DFT results

With DFT (r2SCAN), we obtain for Li3Sc3Ag3Al2Ga in Imm2 (+1% biaxial strain in the (001) plane) (remark: without LO-TO splitting) a highest zone-center phonon of 394 cm-1. With TPSS, we obtain for WIn2SbO8 in No. 65 (remark: doubtful: it includes the strain energy of another functional's geometry) a formation energy of -1.69 eV/atom. With DFT (LDA), we obtain for MoRu2Cu in No. 139 a density of states within about 0.2 eV of the Fermi level of 1.025 states/eV per atom and a mean Fermi velocity of 3.744 10⁵ m/s. Calculations on Sc2Sn2O7 in C2/m with hybrid DFT (HSE06) yield a formation energy of -2.48 eV/atom.